Calculated properties

- Sc2IrO6 (space group P321, trigonal): r2SCAN max. atomic moment 1.14 μB, J_s 0.00 T, energy of the lowest non-ferromagnetic order relative to the ferromagnetic state -54 meV per magnetic atom
- Pd3Ge (space group I4/mcm): r2SCAN V/N 15 Å³/atom
- TiW2Fe (space group Fm-3m, cubic), (331) facet: r2SCAN electron work function 4.2 eV
- Cu2Zn3O4 (space group Pca2_1, orthorhombic): r2SCAN net magnetic moment μ 0.0 Bohr magnetons per atom
- nitronium nitrate (N2O5) (space group P63/mmc): r²SCAN+rVV10 crystallographic density D_x 2.27 g/cm³, cohesion energy 3.58 eV per atom [measured: density 2000 kg/m³ (solid, 298 K)]
- CuMgV2O6 (space group P-1, triclinic): r²SCAN+U heat of formation -2.3 eV per atom
- CaLuV2O6 (space group P2_1, monoclinic): r²SCAN+U V/N 11 Å³/atom
- Co2MnAl (space group P4/mmm, tetragonal): r2SCAN bulk modulus K 171 GPa
- Co7NiSi16 (space group Fm-3m, cubic): r2SCAN net magnetic moment μ 0.0 Bohr magnetons per atom
- W2FeB2 (space group Immm, orthorhombic): r2SCAN V/N 10 Å³/atom
- Li2FeVO4 (space group I-4m2): r²SCAN+U heat of formation -2.2 eV per atom
- alpha-Bi2O3: r2SCAN computed E_gap 2.2 eV [measured: band gap 2.9 eV]